Calculated properties

We ran PBEsol on a lone Mo adatom on the Sb-alloyed Cu(111) surface, with Sb in 25% of top-layer sites (remark: not checked against measurements; functionals disagree on its spin; the added element's arrangement is assumed) and found that its lowest hopping diffusion barrier is 0.372 eV.